Q: What does HSE06 on r2SCAN geometries give for an H atom (of a hydroxyl; nearest O at 0.973 and 2.47 Å; its O has Ga at 1.93 Å (which has 4 O), Ga at 1.95 Å (4 O)) at an O vacancy with two H 3.4 and 5.8 Å away (charge +2; as one H on metal and a hydroxyl; the missing O was bonded to 2 Ga and 1 Zn; the metals nearest to the vacant site are Ga at 1.7 Å, Ga at 2.0 Å, Zn at 2.2 Å, Ga at 3.3 Å and Zn at 3.4 Å) in amorphous Ga-Zn oxide (Ga:Zn = 2:1) (remark: such values missed their lab check, which had only other elements; a learned potential made the glass; includes a lasting rearrangement of the glass)?
A: The ²H quadrupole coupling C_Q (eQV_zz/h) is 0.281 MHz and the electric field gradient asymmetry parameter is 0.09.

Task: estimate the LAK on r2SCAN geometries result for an O atom (bonded to 2 Ga and 1 Zn at 1.83 to 1.98 Å) in amorphous Ga-Zn oxide (Ga:Zn = 1:2) (defect-free, quenched sample 4) (remark: such values missed their lab check; a learned potential made the glass).
Answer: NQCC C_Q for ¹⁷O 5.35 MHz

Task: estimate the r2SCAN+rVV10//rev-vdW-DF2 result for the dissociation of adsorbed AlH2F into adsorbed AlHF and H on the Al/Ru-terminated RuAl(110) surface (remark: this method puts whole depositions too far uphill; the slab's lower magnetic state isn't used).
Answer: energy change of the surface reaction, each species adsorbed on its own 0.03 eV

Q: What does r2SCAN+rVV10 give for DMAS on bare IrO2(110) (coverage 0.83 per nm², intact) (remark: partly dissociated, with a bond stretched by over 18%; the thin slab distorts; at best metastable, as a reacted form is lower in r2SCAN+rVV10)?
A: The Bader net charge on the adsorbed molecule or its fragments is 0.70 e and the adsorption-induced work function change is -0.98 eV.

Task: estimate the HSE06 hybrid DFT result for F on O's site next to Y on Zr's site in monoclinic ZrO2 (P21/c) (charge -1, spin 1/2, on the O site with 3 Zr at a mean 2.09 Å, about C1 symmetry, nucleus: F with 2 Zr at 2.18 to 2.24 Å, 1 Y at 2.24 Å and 1 O at 2.51 Å, part of the defect, 2.18 Å from the atom with the most spin) (remark: in a test radical the isotropic part was over 25% off the all-electron value).
Answer: ¹⁹F isotropic hfc constant 6.85 MHz and ¹⁹F axial hyperfine parameter (A∥ − a_iso)/2 7.22 MHz

Task: estimate the HSE06-D3(BJ)//r2SCAN+rVV10 with a ωB97M-V cluster correction result for the reaction P(SiH3)3(g) → P(SiH3)2* + SiH3* (dissociative adsorption) at the two atoms of one dimer (bare Ge and bare Ge) on otherwise H-passivated Ge(001)-2×1 surface (2.56 nm² cell) (remark: not checked against measurements).
Answer: adsorption energy of the reactant before it reacts (negative values mean binding) -1.57 eV and reaction energy relative to the separated reactants -2.31 eV

Q: What does rev-vdW-DF2 give for one scandium atom incorporated on the titanium sublattice of TiSi at 0.8 Å below the Si/Ti-terminated (210) face (axes b < c < a) (remark: this method missed its lab check on pure metals)?
A: The ΔE_sub (Sc from Sc(s), Ti to Ti(s)) is -0.04 eV and the ΔE_seg (this site minus the equivalent site at 5.1 Å depth) is -0.22 eV.

Q: What does r2SCAN + Kubo-Greenwood on PBEsol geometries give for randomly placed W atoms on Ir sites in Ir (Fm-3m) (2.9 per 100 lattice sites, atoms at rest, averaged over directions) (remark: spin-orbit coupling, which is left out, would probably raise it)?
A: The residual resistivity ρ_0 is 6.3 uOhm cm and the residual resistivity per unit defect concentration is 2.2 μΩ cm per % of sites.